Calculated properties

* AlNbO6Pb2 in P4/mmm, +1.2% (110) biaxial strain: MACE-MPA-0 (machine-learned potential) mean atomic volume 13.0 Å3/atom
* O2Si in P6222, -0.5% (0001) biaxial strain: DFT (PBEsol) effective mass of electrons 0.52 m₀; vs experiment: O2Si (amorphous): electron mass = 0.5 m_e (film, tunnelling effective mass, thermally grown thin oxide, Fowler-Nordheim tunnelling)
* AsCoNiP in Pmm2: PET-OMat-S (machine-learned potential) softest optical mode frequency at q = 0 (negative if unstable) -49.13 cm⁻¹
* GeN2Zn in R3m: DFT (PBE) lattice parameter a 3.224 Å, unit cell dimension c 15.97 Å, volumetric mass density 5.753 g/cm3, nearest-neighbor distance averaged over all atoms 1.892 Å